HSE06 on r2SCAN geometries run on amorphous InGaZnO4 of low density (5.24 g/cm³), Zn atom (bonded to 4 O; 3.02 Å from the defect) at an O vacancy holding two H (charge 0; as two H on metals; the missing O was bonded to 1 In, 1 Ga and 1 Zn; nearest metals Ga at 1.7 Å, Zn at 2.0 Å, In at 2.6 Å, Zn at 3.0 Å and In at 3.6 Å) (remark: such values missed their lab check; a learned potential made the glass; includes a lasting rearrangement of the glass) finished: QCC C_Q for Zn-67 = 27.3 MHz
r2SCAN meta-GGA run on WC in P-6m2, Ar at a vacancy trap on the W sublattice, Ar coordination: 6 C + 7 W (remark: rough, from a coarse k-mesh) finished: relaxation volume = 6.9 Å3